Computed values

Compound; Space group; Functional; B0 [GPa]
GaGe2Sb; R3m; DFT (r2SCAN); 59